With PET-OMat-S (machine-learned potential), we obtain for TiTaNi3Al3 [R3m] a shear modulus (Hill average) of 47.72 GPa, a Young's modulus (Hill average) of 129.0 GPa, an elastic constant C11 of 220.8 GPa, an elastic constant C12 of 126.0 GPa, an elastic constant C13 of 86.35 GPa and an elastic constant C33 of 264.2 GPa. Calculations on HfWO₅ [Pmma] (at 5 GPa) with WC yield a volume of 12.2 Å³ per atom. Calculations on Y₂Ni₈GaAl [Cmmm] with DFT-PBEsol yield a bulk modulus of 156 GPa. With RPBE, we obtain for In2GaS3 [Immm] a density of states within about 0.2 eV of the Fermi level of 0.313 states/eV per atom. Calculations on a sheet of InSb3Se3Te3 with HSE06@PBE yield a theoretical smallest direct gap of 1.175 eV. With HSE06@PBE, we obtain for InGa₂AlO₆ [Cm] a theoretical smallest direct gap of 4.240 eV. With rSCAN, we obtain for a two-dimensional structure of vanadium diselenide (VSe₂) (+1% biaxial strain in its plane) an electron affinity of 5.43 eV. Calculations on a two-dimensional structure of GeIn₂Te₄ (+1.5% biaxial strain in its plane) with WC yield a work function of 5.06 eV. With revTPSS, we obtain for KSbF6 [P42/mcm] (at 5 GPa) a theoretical band gap of 5.55 eV. Calculations on bismuth sulfide (Bi₂S₃) [Pnma] (on the lattice of Bi2Se3) with SCAN yield a mean electron effective mass of 0.36 electron masses. With rev-vdW-DF2, we obtain for B₂NP [P6̄m2] a bulk modulus of 93 GPa. With DFT-PBEsol, we obtain for InScZnO4 [R3m] (+3% uniaxial strain along [1-100], other dimensions held) an energy relative to the unstrained cell of 7.418 meV/atom and a uniaxial stress, positive in tension of 6.772 GPa.